At the PBE+D3(BJ) level, a neutral Te interstitial in hafnium(IV) telluride (HfTe2) [P-3m1] (27-atom host supercell, Hf-rich regime) shows a formation energy of 4.39 eV.
According to PET-MAD-S 1.6+D3(BJ) (machine-learned potential), a neutral In interstitial in InN4ScY2 [R3m] (32-atom simulation cell, with respect to the elemental phases) has a formation energy of 9.19 eV.
According to PBE, the neutral Se vacancy in rocksalt lead monoselenide [Fm-3m] (32-atom host supercell, Se-rich regime) (remark: doubtful) has a formation energy of 2.31 eV.
At the PBE level, the neutral Nb vacancy in CNNbTi [R3m] (28-atom simulation cell, with respect to the elemental phases) (remark: doubtful: it includes the strain energy of another functional's geometry) shows a formation energy of 3.30 eV.
According to PET-OMat-S (machine-learned potential), the neutral Se vacancy in a sheet of HfSSe (36-atom simulation cell, with respect to the elemental phases) has a formation energy of 2.61 eV.
At the r²SCAN level, a neutral Sb vacancy in NiFeSb [R3m] (24-atom cell, from the pure elements) shows a formation energy of 3.59 eV.
According to SevenNet-l3i5 (machine-learned potential), a neutral N vacancy (site 2 of 3) in Sc4InN5 [R-3m] (30-atom cell, from the pure elements) has a formation energy of 1.96 eV.
According to PET-OMAD-S (machine-learned potential), the neutral Al vacancy (site 3 of 3) in Al3As4Ga [P1] (32-atom simulation cell, with respect to the elemental phases) has a formation energy of 3.70 eV.
According to PBE, neutral antisite Pd on the Co sublattice in delafossite CoO2Pd (28-atom simulation cell, with respect to the elemental phases) (remark: doubtful) has a formation energy of 2.65 eV.
According to PBEsol, the neutral Sn vacancy in a sheet of PtS4Se4Sn2Zr (36-atom simulation cell, with respect to the elemental phases) has a formation energy of 3.04 eV.
According to PBE, a neutral O vacancy (site 4 of 6) in Ga4SnSiO10 [Amm2] (48-atom cell, from the pure elements) (remark: doubtful: it includes the strain energy of another functional's geometry) has a formation energy of 4.39 eV.
According to PBE+D3, neutral antisite Ga on the Al sublattice (6-fold site) in AlGaO3 [P1] (30-atom simulation cell, with respect to the elemental phases) (remark: doubtful: it includes the strain energy of another functional's geometry) has a formation energy of 2.85 eV.
According to PBEsol, the neutral P vacancy in gallium monophosphide (GaP) [R-3m] ((0001) biaxial strain ε = +0.75%, 28-atom cell, P-rich limit) has a formation energy of 2.62 eV.
At the PBEsol level, the neutral Zr vacancy (next to 8 As and 1 Se) in As3SeZr2 [P4mm] (24-atom simulation cell, with respect to the elemental phases) shows a formation energy of 4.41 eV.
According to r²SCAN, a neutral As vacancy (site 2 of 4) in In3Al2As4Sb [Cm] (30-atom cell, from the pure elements) (remark: doubtful: it includes the strain energy of another functional's geometry) has a formation energy of 2.65 eV.
At the MACE-MPA-0 (machine-learned potential) level, the neutral Te vacancy in a sheet of gallium monotelluride (GaTe) (36-atom host supercell, Te-rich regime) shows a formation energy of 2.26 eV.